formula  case  theory  remark  formation energy of substitutional Mo on the Si site (referenced to the elemental solids) [eV]
Mo in place of one Si atom 5.1 Å below the Si-terminated C49-TiSi2(021) surface  axes a < c < b  rev-vdW-DF2  this method missed its lab check on pure metals; the real surface would probably be partly covered by its own adatoms  2.17